Computed values

Task: estimate the r2SCAN meta-GGA result for the (0 0 1) facet of orthorhombic-I hafnium oxide (Pbca, no. 61) (top layer O, then O and Hf, from the bulk band edges).
Answer: conduction band minimum below the vacuum level 3.53 eV
As measured, HfO2 (phase not stated) has an electron affinity of 2.5 eV.

Q: What does PBE0 give for antisite O on the N sublattice adjacent to a vacant Si site in sinoite (disilicon dinitride oxide) (remark: O_N–v_Si can rearrange into a lower defect)?
A: The charge-state transition level (+/0) referenced to the VBM is 1.74 eV, the charge-state transition level (0/−) referenced to the VBM is 2.38 eV and the charge-state transition level (−/2−) referenced to the VBM is 3.51 eV.